According to PET-OMAD-S (machine-learned potential), a neutral niobium-on-antimony antisite (Nb_Sb) in Nb₆AlSb [No. 200] (32-atom supercell, referenced to the pure elements) has a formation energy E_f of 1.44 eV.
According to PBEsol, a neutral nitrogen monovacancy (V_N) in CuAu-ordered Ga₀.₅Al₀.₅N (32-atom supercell, referenced to the pure elements) has a formation energy E_f of 4.77 eV.
According to PBE+D3(BJ), a neutral magnesium monovacancy (V_Mg) in LiMg [No. 38] (-1.5% biaxial (101̄0) strain, 32-atom supercell, Li-rich conditions) (remark: doubtful: it includes the strain energy of another functional's geometry) has a formation energy E_f of 0.96 eV.
At the PBEsol level, a neutral N vacancy (next to 3 Ti and 3 Zr) in HfZrTiN3 [P3m1] (24-atom cell, from the pure elements) shows a formation energy E_f of 3.24 eV.
At the r²SCAN level, a neutral cobalt-on-zirconium antisite (Co_Zr) in ZrCo₂ [No. 227] (24-atom supercell, Zr-rich conditions) (remark: doubtful: it includes the strain energy of another functional's geometry) shows a formation energy E_f of -1.14 eV.
According to PET-OMat-S (machine-learned potential), a neutral titanium monovacancy (V_Ti) in Cu₄TiP₂As₂ [No. 123] (36-atom supercell, referenced to the pure elements) has a formation energy E_f of 3.10 eV.
At the PW91 level, a neutral In vacancy in YAg4In [F-43m] (24-atom cell, from the pure elements) (remark: doubtful: it includes the strain energy of another functional's geometry) shows a formation energy E_f of 1.93 eV.
According to PBE, a neutral aluminum monovacancy (V_Al) (site 1 of 4) in Nb₃Al₅ [No. 47] (32-atom supercell, Nb-rich conditions) (remark: doubtful: it includes the strain energy of another functional's geometry) has a formation energy E_f of 1.71 eV.
At the PBEsol level, a neutral Si vacancy (next to 2 Mo, 5 Si and 3 W) in W2MoSi6 [C2/m] (27-atom cell, from the pure elements) shows a formation energy E_f of 3.05 eV.
At the PET-OMAD-S (machine-learned potential) level, a neutral lithium monovacancy (V_Li) (next to 3 Ga, 4 In and 7 Li) in Li₃InGa [No. 160] (35-atom supercell, referenced to the pure elements) shows a formation energy E_f of 0.84 eV.
At the PET-OMat-S (machine-learned potential) level, a neutral aluminum monovacancy (V_Al) (site 2 of 2) in ordered In₀.₅Al₀.₅N [No. 156] (32-atom supercell, referenced to the pure elements) shows a formation energy E_f of 8.41 eV.
According to LDA, a neutral interstitial oxygen atom (Oᵢ) in ordered InSb₀.₇₅As₀.₂₅ [No. 215] (32-atom supercell, referenced to the pure elements) (remark: doubtful: it includes the strain energy of another functional's geometry) has a formation energy E_f of -1.45 eV.